{"compound": "Li5PS4Cl2", "space_group": "No. 38", "method": "hybrid DFT (HSE06)", "calculated electronic band gap [eV]": 3.87}
{"compound": "Zr2NiGe2", "space_group": "No. 12", "method": "r2SCAN+DMFT at 600 K with a fixed double counting, paramagnetic", "charge gap of the paramagnetic DMFT solution [eV]": 0.0, "DFT+DMFT mass enhancement factor": 1.07, "coefficient of the T-linear electronic heat capacity per formula unit in DMFT [mJ/(mol K²)]": 7.9, "maximum root-mean-square z component of the instantaneous local moment in DMFT [μB]": 0.99, "largest long-lived local moment along one axis in paramagnetic DMFT [μB]": 0.05}
{"compound": "Er2Mn2Fe15", "space_group": "No. 194", "method": "DFT (r2SCAN)", "mass per unit volume [g/cc]": 8.09, "E_hull (compound itself excluded from the hull) [meV atom⁻¹]": 61, "density of states at the Fermi level [per eV per atom]": 0.81}
{"compound": "Li2CdGe", "space_group": "No. 225", "method": "DFT (r2SCAN)", "net magnetic moment μ [Bohr magnetons per atom]": 0.00}
{"compound": "Fe2Pd3CuAl6", "space_group": "No. 123", "system": "(112) facet", "method": "DFT (r2SCAN)", "work function [eV]": 4.50}
{"compound": "TiV2O5", "space_group": "No. 2", "method": "r2SCAN+U", "mass per unit volume [g/cc]": 4.60, "observed": "TiV2O5 (berdesinskiite, C2/c): density = 4.536 g/cm³ (from X-ray cell)"}
{"compound": "Ca2MgS3", "space_group": "No. 164", "method": "DFT (r2SCAN)", "net magnetic moment μ [Bohr magnetons per atom]": 0.00}
{"compound": "Rb2YSbSe2S2", "space_group": "No. 166", "method": "hybrid DFT (HSE06)", "calculated lowest direct bandgap [eV]": 2.13}
{"compound": "Ba5NiO2", "space_group": "No. 2", "method": "DFT (r2SCAN)", "atomic volume [Å³/atom]": 45.2}
{"compound": "CuNiHfO4", "space_group": "No. 7", "method": "r2SCAN+U", "maximum local moment m_max [μB]": 1.65}
{"compound": "CaIn2", "space_group": "Imma", "method": "derived from r2SCAN and from the RPA on formation and cohesion (on r2SCAN's orbitals)", "abs(ΔEf(RPA) − ΔEf(DFT)) [eV atom⁻¹]": 0.14}
{"compound": "GaCrMoTe4", "space_group": "P3", "method": "r2SCAN+rVV10", "heat of formation [eV atom⁻¹]": -0.28}
{"compound": "CaMgGe2", "space_group": "No. 63", "method": "DFT (r2SCAN)", "mass per unit volume [g/cc]": 3.86, "E_hull (compound itself excluded from the hull) [meV atom⁻¹]": 70, "energy of cohesion [eV atom⁻¹]": 3.35, "density of states at the Fermi level [per eV per atom]": 0.28}
{"compound": "HfO", "space_group": "No. 189", "method": "DFT (r2SCAN)", "atomic volume [Å³/atom]": 12.4}
{"compound": "CrAl4C4", "space_group": "P63/mmc", "system": "double counting: fixed, bands: r2scan, kelvin: 600", "method": "r2SCAN+DMFT at 600 K with a fixed double counting, paramagnetic", "charge gap of the paramagnetic DMFT solution [eV]": 0.0, "largest long-lived local moment along one axis in paramagnetic DMFT [μB]": 0.69, "maximum root-mean-square z component of the instantaneous local moment in DMFT [μB]": 2.00}
{"compound": "K2Bi3Sc2TiOs3O18", "space_group": "No. 143", "method": "hybrid DFT (HSE06)", "maximum local moment m_max [μB]": 1.37, "μ_0M_s [T]": 0.00, "E(lowest non-FM order) − E(FM) [meV per magnetic atom]": -59}